* amorphous GaZnO_x (Ga/Zn = 1/1), Ga atom (bonded to 4 O; 3.54 Å from the defect) at interstitial H (charge -1; as H on metal; nearest metals Zn at 1.6 Å, Zn at 2.2 Å, Zn at 2.4 Å, Zn at 2.8 Å and Ga at 2.8 Å): r²SCAN (remark: not checked against measurements; a learned potential made the glass; usually not the lowest form at this charge; includes a lasting rearrangement of the glass; without the cell's charged background, about 0.2 eV higher per unit of positive charge; with the core hole its sign may differ) Ga 1s BE shift (initial state only) vs. mean Ga BE of the defect-free film 0.70 eV, Ga 1s BE shift (initial state only, same atom, defective minus pristine) 0.28 eV
* hydroxylated anatase TiO2(001) surface (4.7 terminal OH/nm²), I atom (in H2ISi; bonded to Si; accepting 2 H bonds from O) of reacted SiH2I2 (split into H2ISi (on O) and I (on Ti)), surface concentration Γ = 0.78 nm⁻²: HSE06 ΔSCF on r²SCAN+rVV10 geometries (remark: not checked against measurements; the real surface's full reconstruction is left out; other products may be lower) I 3d5/2 XPS chemical shift referenced to the I atom bonded to Si in the free SiH2I2 molecule -1.22 eV
* HfO2 (Pca21), Ti on Hf's site next to interstitial H, charge +2, spin 1/2, about C1 symmetry, nucleus: Ti with 7 O at 1.89 to 2.43 Å and 1 H at 2.33 Å, part of the defect, 2.07 Å from the atom with the most spin: r²SCAN on HSE06 geometries (remark: transition-metal guests' couplings missed their lab check; much of the isotropic part may be the PAW potential's error; the electron may be partly the host's own; the orbital term is left out, and may be large; in a test radical the isotropic part was over 25% off the all-electron value) A_iso(⁴⁷Ti) 6.83 MHz
* gaseous Ir(cod), name: (1,5-cyclooctadiene)iridium: binary-encounter-Bethe (BEB) theory on G0W0 levels//ωB97X-D3(BJ) (remark: not checked against measurements) electron-impact TICS at 50 eV 31.0 Å², electron-impact TICS at 70 eV 31.9 Å², electron-impact TICS at 100 eV 30.5 Å², electron-impact TICS at 200 eV 23.8 Å², electron-impact TICS at 500 eV 13.8 Å², electron-impact TICS at 1000 eV 8.29 Å²
* diamond (C), zinc at a substitutional site (Zn_C), RTA at 300 K, 1×10^20 uncharged defects per cm³, each with 2 unpaired electrons: PBEsol (partly with r²SCAN force constants) + T-matrix and Boltzmann transport (remark: the same calculation in r2SCAN missed its lab check; leaves out scattering by the defect's spin or reorientation; rough, as its spin state depends on the k-points) upper cutoff frequency for 50% of the cumulative phonon thermal conductivity 17 THz, mean free path below which phonons carry 50% of the heat 63 nm
* fluorinated wurtzite ZnO(10-10), with 11.9 F per nm², C atom (in CH3; bonded to 3 H, and to Zn of the surface) of reacted GaMe3 (split into C2H6Ga (on F and O) and CH3 (on Zn)), coverage 0.75 per nm²: PBEsol ΔSCF on r²SCAN+rVV10 geometries (remark: its lab check passed, but had no case like this; the surface is metastable, as it has a lower form; other products may be lower) C 1s binding energy (referenced to the vacuum level of the adsorbate-free surface, calibrated to one measured line) 289.93 eV
* α-AlF3(01-12) at its sixfold site, reaction Al(NH3)* + 3 F* → Al vacancy + AlF3(NH3)(g) at a top Al atom (originally bonded to 6 F), 1.92 nm² cell: RPBE//r²SCAN+rVV10 (remark: not checked against measurements; a state may be metastable) desorption energy of the etching product 2.99 eV
* aqueous deprotonation reaction [Sr(C5H7O2)(H2O)6]⁺ → [Sr(C5H7O2)(OH)(H2O)5] + H⁺, ligand, in any protonation state: acetylacetonate: PBE0-D3(BJ)/SMD//B3LYP-D4 with no outer waters and a literature proton hydration energy (remark: the same calculation in ωB97M-V/SMD missed its lab check; the method's mean absolute error on like measurements is 4.1 log units) negative base-10 logarithm of the acid dissociation constant at 25 °C 18.7
* zinc-blende AlP (F-43m, #216), hydrogen at an interstitial site (H_i), charge state -1: PBEsol (remark: rough, as an atom is too loosely held to be harmonic) H–Al bond-stretching force constant (2 nearest Al neighbours) -0.1 eV/Å², H–Al stretching force constant for the 3rd to 4th nearest Al atoms -0.9 eV/Å², radial force constant of the shortest H–P pair 1.4 eV/Å², radial force constant kr between H and each of the 2nd to 5th closest neighbouring P atoms 1.1 eV/Å², H–P stretching force constant for the 6th nearest P atom 0.8 eV/Å²
* α-Al2O3, chlorine–silicon defect pair (Cl_O–Si_Al), charge -1, spin 1/2, about C1 symmetry, nucleus: Si with 3 O at 1.84 to 2.03 Å, part of the defect and with the most spin: HSE06 Voronoi spin population of the atom 0.548 electrons, s-projected spin magnetization within the atom's PAW sphere 0.091 electrons, site-projected net spin of p character (PAW sphere) 0.221 electrons, d-orbital spin population in the atom's PAW sphere 0.009 electrons
* As substituting for Si at the Σ3 (112)[1-10] symmetric tilt grain boundary in diamond-cubic Si, charge number +1, interfacial solute concentration of one atom per 1.45 nm^2: PBEsol (remark: not checked against measurements; no finite-size charge correction) solute segregation energy to the lowest-energy site from a substitutional site in bulk Si (negative if bound) -0.16 eV
* antipolar o-ZrO2 (001) film (Pbca, freestanding, 6 cation layers thick), indexed on a 10.1 × 5.3 × 5.1 Å cell, bare, doped with 2 N for O and 1 O vacancy per 53 Å² cell, dopants in the outermost cation layer: r²SCAN+rVV10 (remark: not checked against measurements; includes a lasting rearrangement of the host) energy of solution of nitrogen from NH3, releasing H2O 2.596 eV per N, doping-induced change in the vacuum level difference (dopant-side surface minus opposite surface) 0.32 eV